Calculated properties

[B3LYP-D4/C-PCM with no outer waters] aqueous [Ag(C2H3N3)2]⁺ ion, linear, singlet, ligand bound by 2 ring N, protonated at ring N ×2; ligand, in any protonation state: 1,2,4-triazole: Ag–N(ring) bond length = 2.105 Å